{"formula": "CdSbO2F", "sg": "P21/m, no. 11", "xc": "rVV10", "computed smallest direct gap [eV]": 2.126}
{"formula": "TiNiSi4", "sg": "C2/m, no. 12", "case": "neutral Si vacancy (next to 4 Ni and 6 Si), pure-element reservoirs, 36-atom supercell", "xc": "r²SCAN", "defect formation energy [eV]": 0.97}
{"formula": "ordered WSe1.5Te0.5", "sg": "P2/m, no. 10", "case": "nanosheet, 2 layers thick", "xc": "r2SCAN+D3(BJ)", "mean distance to the nearest neighbour [Å]": 2.559, "height between the outermost atoms [Å]": 10.24, "mean spacing of the layers [Å]": 6.565}
{"formula": "RbKAlF5", "sg": "Pmmm, no. 47", "case": "substitutional O on the F site (2-fold site), 1/20 substitution", "xc": "LC-ωPBE", "remark": "doubtful", "computed widest gap near the Fermi level [eV]": 9.763}
{"formula": "Pb2SnS3", "sg": "Immm, no. 71", "case": "(100) surface, 6.2 Å slab", "xc": "TPSS", "remark": "doubtful: it includes the strain energy of another functional's geometry", "surface energy [J/m2]": 0.52}
{"formula": "SbAs3Te6", "sg": "P21/m, no. 11", "case": "substitutional Pb on the As site (site 1 of 3), 1/12 substitution", "xc": "PET-OMat-S+D3(BJ) (machine-learned potential)", "substitution energy [eV]": -0.27}
{"formula": "Ir5Co4", "sg": "I4/mmm, no. 139", "case": "neutral C interstitial defect, 27-atom simulation cell", "xc": "GGA-PBEsol", "remark": "not the ground state", "density of states within about 0.4 eV of the Fermi level [states/eV per atom]": 1.325, "spin polarisation near the Fermi level [%]": 3.44, "net spin moment of the cell [μB]": 11.77, "largest spin moment on one atom [μB]": 1.231}
{"formula": "chalcopyrite CdSnP2", "sg": "I-42d", "case": "Mn substituting for Cd, 1 in 8", "xc": "AM05", "remark": "doubtful: it includes the strain energy of another functional's geometry", "substitution energy [eV]": 0.81}
{"formula": "Mo2CoNi", "sg": "I4/mmm, no. 139", "xc": "GGA-PBEsol", "lowest optical phonon at the zone centre (negative if imaginary) [cm⁻¹]": 177.9}
{"formula": "CdZnS2", "sg": "Pmc21", "case": "(010) surface, 20.6 Å film", "xc": "HSE06", "ionization energy [eV]": 6.48}
{"formula": "Sr2CuO2ClBr", "sg": "I4mm, no. 107", "xc": "GGA-PBEsol", "bulk modulus [GPa]": 47}
{"formula": "RuPtNiAl3", "sg": "P4mm, no. 99", "xc": "PET-OMat-S (machine-learned potential)", "shear modulus (Hill average) [GPa]": 85.53, "Young's modulus (Hill average) [GPa]": 221.2, "elastic constant C11 [GPa]": 251.4, "elastic constant C12 [GPa]": 151.2, "elastic constant C13 [GPa]": 121.3, "elastic constant C33 [GPa]": 316.1}
{"formula": "Ta2WGe3Si3", "sg": "C2, no. 5", "case": "(001) surface, 6.6 Å slab", "xc": "GGA-PBEsol", "density of states within about 0.2 eV of the Fermi level [states/eV per atom]": 0.734}
{"formula": "Y4As3Te", "sg": "Pmmm, no. 47", "case": "substitutional P on the Te site, 1/4 substitution", "xc": "r²SCAN", "remark": "doubtful", "substitution energy [eV]": -0.77}
{"formula": "cubic double perovskite Ba2ZnReO6", "case": "substitutional Sr on the Ba site, 1/8 substitution", "xc": "r2SCAN+rVV10", "net spin moment of the cell [μB]": 4, "largest spin moment on one atom [μB]": 0.554}
{"formula": "CaAuIn", "sg": "Pnma, no. 62", "case": "(100) surface, 14.6 Å slab", "xc": "r²SCAN", "mean distance to the nearest neighbour [Å]": 2.894, "distance between the film's outermost nuclei [Å]": 13.80, "shortest distance between two atoms [Å]": 2.749}
{"formula": "Y3Sc3P2As3Sb", "sg": "Cm, no. 8", "xc": "PET-OMat-S (machine-learned potential)", "transverse speed of sound in a polycrystal [km/s]": 3.083, "elastic Debye temperature [K]": 358.5}
{"formula": "NiOsAl4B4", "sg": "P4/m, no. 83", "xc": "TASK", "density of states within about 0.4 eV of the Fermi level [states/eV per atom]": 0.202}
{"formula": "RhCo2Ni3Al6", "sg": "Amm2, no. 38", "case": "substitutional Pd on the Co site (site 2 of 2), 1/4 substitution", "xc": "r2SCAN+rVV10", "substitution energy [eV]": -0.71}
{"formula": "Ag2B2SSe3", "sg": "P1, no. 1", "xc": "M08-HX", "median energy of the optical transitions [eV]": 8.378}
{"formula": "ordered WS0.5Se1.5", "sg": "Pmm2, no. 25", "case": "substitutional Sb on the Se site (site 1 of 3), 1/12 substitution", "xc": "r2SCAN+D3(BJ)", "lattice constant a [Å]": 3.268, "lattice constant b [Å]": 13.12, "lattice constant c [Å]": 5.652, "mean distance from the doped site to its 3 nearest neighbours [Å]": 2.759, "change in volume per atom [%]": 1.472}
{"formula": "Mg2YPd5", "sg": "I4/mmm, no. 139", "case": "substitutional Sn on the Mg site, 1/8 substitution", "xc": "HSE06", "density of states within about 0.4 eV of the Fermi level [states/eV per atom]": 0.266}
{"formula": "Ti2Ru4PtAl3", "sg": "Cm", "case": "Ga substituting for Al (next to 3 Al, 8 Ru and 3 Ti), 1 in 9", "xc": "GGA-PBEsol", "remark": "doubtful: it relaxed to a cell whose proportions differ from the given one's by over 8%", "density of states within about 0.4 eV of the Fermi level [states/eV per atom]": 0.361}
{"formula": "SrMg2Y", "sg": "P4/mmm, no. 123", "case": "(110) surface, 5.6 Å slab", "xc": "LDA", "density of states within about 0.2 eV of the Fermi level [states/eV per atom]": 1.090}
{"formula": "CrAsTe", "sg": "Pca21", "xc": "TPSS", "largest spin moment on one atom [μB]": 3.043}
{"formula": "Cd3MnS2Se2", "sg": "C2/m, no. 12", "xc": "r²SCAN", "net moment [μB/atom]": 0.62}
{"formula": "ScTe (scandium monotelluride)", "sg": "P63/mmc, no. 194", "case": "substitutional W on the Sc site, 25% W-doped", "xc": "r²SCAN", "lattice constant a [Å]": 4.329, "lattice constant c [Å]": 12.23, "mean distance from the doped site to its 6 nearest neighbours [Å]": 2.776, "change in volume per atom [%]": -2.663}
{"formula": "BaMgAuZn", "sg": "R3m, no. 160", "case": "(11-20) surface, 9.4 Å slab", "xc": "HSE06", "density of states within about 0.2 eV of the Fermi level [states/eV per atom]": 0.571}
{"formula": "Cs2RbI3", "sg": "Immm, no. 71", "case": "(100) surface, 10.6 Å slab", "xc": "HSE06", "computed smallest direct gap [eV]": 4.365}
{"formula": "Zr5ScNbRh5", "sg": "P1", "case": "far pair", "xc": "HSE06", "remark": "doubtful: it includes the strain energy of another functional's geometry", "interaction energy of the pair (negative for attraction) [eV]": -0.127}
{"formula": "NiAu2", "sg": "I4/mmm", "case": "Pt substituting for Au, 1 in 18", "xc": "r2SCAN+rVV10", "remark": "doubtful", "spin polarisation near the Fermi level [%]": -26.47, "net spin moment of the cell [μB]": 3.131}
{"formula": "infinite-layer SrCuO2", "sg": "P4/mmm, no. 123", "xc": "GGA-PBEsol", "volume [Å³/atom]": 13.0}